DFT results

r2SCAN on HSE06 geometries run on β-silicon nitride, Os_Si, charge -1, spin 1/2, about Cs symmetry, nucleus: Si with 4 N at 1.68 to 1.76 Å, 2.97 Å from the atom with the most spin, mean of 2 alike finished: Voronoi atomic spin population ρ = 0.010 electrons
DD-PBE0 on HSE06 geometries run on diamond cubic silicon, In_Si–Se_Si center, charge 0, spin 1/2, about C3v symmetry, nucleus: Si with 4 Si at 2.35 to 2.36 Å, 5.82 Å from the atom with the most spin, mean of 6 alike (remark: probably depends on the cell's size) finished: Voronoi atomic spin population ρ = 0.008 electrons
HSE06 run on ordered Hf₀.₅Zr₀.₅O₂ [Pc, #7], W_Hf, polar orthorhombic phase, Hf and Zr in alternate (001) planes, charge -1, spin 3/2, about C1 symmetry, nucleus: Zr with 7 O at 2.05 to 2.29 Å, 3.42 Å from the atom with the most spin finished: Voronoi atomic spin population ρ = 0.013 electrons, s contribution to the site's PAW-sphere spin magnetisation = 0.003 electrons, d-orbital spin population in the atom's PAW sphere = 0.010 electrons
DD-PBE0 on HSE06 geometries run on alpha-quartz silica, As_Si–Ga_Si center, charge -1, spin 1/2, about C1 symmetry, nucleus: Si with 4 O at 1.60 to 1.63 Å, 2.96 Å from the atom with the most spin (remark: this charge is never the stable one) finished: Voronoi atomic spin population ρ = -0.001 electrons
DD-PBE0 on HSE06 geometries run on 4H-SiC [P63mc], Rh on Si's site, 4H polytype, charge 0, spin 1/2, on the hexagonal site of Si, about Cs symmetry, nucleus: Si with 4 C at 1.87 to 1.89 Å, 3.12 Å from the atom with the most spin, mean of 2 alike finished: Voronoi atomic spin population ρ = 0.023 electrons
r2SCAN on HSE06 geometries run on hafnium oxide (HfO₂) [Pca2₁, #29], Si_Hf–Ti_Hf center, charge -3, spin 3/2, about C1 symmetry, nucleus: O with 1 Si at 1.68 Å and 2 Hf at 2.17 to 2.22 Å, 3.65 Å from the atom with the most spin (remark: a state with opposed spins is lower; the ground state is unsure; the electron may be partly the host's own) finished: Voronoi atomic spin population ρ = 0.064 electrons
r2SCAN on HSE06 geometries run on germanium-I, Cu_Ge, at the measured lattice, charge -1, spin 1, about C3v symmetry, nucleus: Cu with 4 Ge at 2.31 to 2.35 Å, part of the defect and with the most spin (remark: the ground state is unsure; probably depends on the cell's size; sensitive to the k-mesh) finished: Voronoi atomic spin population ρ = 0.281 electrons
r2SCAN on HSE06 geometries run on C-type yttrium oxide, N_O–N_O center, charge -1, spin 1/2, about C2 symmetry, nucleus: Y with 5 O at 2.25 to 2.35 Å and 1 N at 2.35 Å, 2.35 Å from the atom with the most spin, mean of 2 alike (remark: this charge is never the stable one) finished: Voronoi atomic spin population ρ = 0.026 electrons
DD-PBE0 on HSE06 geometries run on zircon (ZrSiO₄), F_O–P_Si center, charge +1, spin 1/2, about Cs symmetry, nucleus: P with 3 O at 1.54 Å, part of the defect and with the most spin (remark: this charge is never the stable one) finished: Voronoi atomic spin population ρ = 0.500 electrons
PBEsol on HSE06 geometries run on cubic gallium phosphide, Mg_Ga–v_P center, charge +1, spin 1/2, about C3v symmetry, nucleus: P with 4 Ga at 2.36 to 2.37 Å, 5.78 Å from the atom with the most spin, mean of 3 alike (remark: this charge is never the stable one) finished: Voronoi atomic spin population ρ = 0.008 electrons
PBEsol on HSE06 geometries run on zincblende gallium arsenide, Pd_Ga, charge 0, spin 3/2, about Td symmetry, nucleus: Ga with 4 As at 2.45 Å, 6.92 Å from the atom with the most spin, mean of 12 alike (remark: the ground state is unsure) finished: Voronoi atomic spin population ρ = 0.002 electrons
r2SCAN on HSE06 geometries run on wurtzite aluminum nitride [P6₃mc, #186], Li_Al–v_N center, charge -2, spin 1/2, about Cs symmetry, nucleus: Al with 3 N at 1.92 to 1.96 Å, 2.99 Å from the atom with the most spin, mean of 2 alike finished: Voronoi atomic spin population ρ = 0.150 electrons
r2SCAN on HSE06 geometries run on A-lanthanum oxide, Hf_La–Oᵢ center, charge +2, spin 1/2, about C1 symmetry, nucleus: La with 7 O at 2.32 to 2.73 Å, 2.65 Å from the atom with the most spin finished: Voronoi atomic spin population ρ = 0.009 electrons
r2SCAN on HSE06 geometries run on disilicon dinitride oxide (Si₂N₂O) [Cmc2₁, #36], vanadium substituting for Si, charge 0, spin 1/2, about C1 symmetry, nucleus: Si with 1 O at 1.62 Å and 3 N at 1.72 Å, 3.03 Å from the atom with the most spin, mean of 2 alike finished: Voronoi atomic spin population ρ = 0.009 electrons
r2SCAN on HSE06 geometries run on diamond (carbon), Tc_C, charge 0, spin 1/2, about D2d symmetry, nucleus: C with 3 C at 1.50 to 1.51 Å and 1 Tc at 1.83 Å, 1.83 Å from the atom with the most spin, mean of 4 alike finished: Voronoi atomic spin population ρ = 0.011 electrons
DD-PBE0 on HSE06 geometries run on rutile tin dioxide, In_Sn–In_Sn center, charge -1, spin 1/2, about Cs symmetry, nucleus: Sn with 6 O at 2.01 to 2.12 Å, 2.12 Å from the atom with the most spin finished: Voronoi atomic spin population ρ = -0.006 electrons